Simulation summary

formula & space group & theory & result \\
\hline
monoclinic NiRh & C2/m & DFT (r2SCAN) & closest Ni–Rh contact distance 2.55 Å \\
orthorhombic Ca$_2$AuGa & Amm2 & DFT (r2SCAN) & closest Au–Ga contact distance 2.67 Å; closest Ca–Au contact distance 3.10 Å; closest Ca–Ga contact distance 3.10 Å \\
orthorhombic Ba$_2$MnP$_2$ & Ibam & r2SCAN+rVV10 & closest Mn–P contact distance 2.49 Å; closest Ba–Mn contact distance 3.29 Å \\
tetragonal SrRuPH & P4/nmm & DFT (r2SCAN) & closest Ru–P contact distance 2.32 Å; closest Sr–H contact distance 2.44 Å \\